PW91 run on ZrPtSi2 [Pmn21], (100) surface, 4.1 Å film (remark: doubtful: it includes the strain energy of another functional's geometry) finished: surface energy = 1.30 J/m2
GGA-PBEsol run on rutile germania, (001) slab, 4.3 Å thin film finished: surface energy = 2.48 J/m2
GGA-PBEsol run on NiCuAl [P3m1], (11-20) slab, 8.0 Å thin film finished: surface energy = 1.81 J/m2
WC run on TaMo2 [Cmcm], (001) slab, 4.5 Å thin film (remark: doubtful: it includes the strain energy of another functional's geometry) finished: surface energy = 3.13 J/m2
DFT-LDA run on ordered Sb2Te1.5Se1.5 [Cm], (010) slab, 4.1 Å thin film finished: surface energy = 0.32 J/m2
r²SCAN run on Ag2PdO2 [Immm], (010) slab, 4.6 Å thin film finished: surface energy = 0.94 J/m2
GGA-PBEsol run on aluminum nitride [F-43m], (110) slab, 6.2 Å thin film (remark: doubtful: it includes the strain energy of another functional's geometry) finished: surface energy = 2.44 J/m2
GGA-PBEsol run on theta-aluminum oxide, (100) slab, 11.5 Å thin film finished: surface energy = 0.75 J/m2; vs measured: Al2O3 (phase not stated): mean surface energy = 0.905 J/m² (polycrystal)
GGA-PBEsol run on Ni2GaAl2 [P3m1], (11-20) surface, 6.0 Å film finished: surface energy = 1.76 J/m2
GGA-PBE run on wurtzite InP [P63mc], (10-10) surface, 14.6 Å film finished: surface energy = 0.51 J/m2; vs measured: InP (F-43m): surface energy = 0.86 J/m² ((110) face, fracture surface energy)
PET-OMat-S (machine-learned potential) run on PtPdGe2 [Pmc2_1], (010) slab, 6.1 Å thin film finished: surface energy = 1.34 J/m2
MACE-MPA-0 (machine-learned potential) run on CdBe4S3Se2 [R3m], (11-20) slab, 7.2 Å thin film finished: surface energy = 0.28 J/m2